Formula & Symmetry & Case & Theory & Result \\
\hline
Ca5Cu2Cd & I4/mcm & neutral vacant Cd site (Va_Cd), 32 atoms/cell & DFT (LDA) & DOS near EF (about ±0.4 eV) 0.754 states/eV per atom \\
Cu2Cr3SbSe8 & R-3m & neutral Cr on the Cu site (Cr_Cu), 28 atoms/cell & DFT-r2SCAN & DOS near EF (about ±0.4 eV) 0.233 states/eV per atom; electron spin polarization in an energy window around EF 38.85 %; cell spin magnetic moment 20.39 Bohr magnetons; highest spin magnetic moment among all atomic sites 3.542 Bohr magnetons \\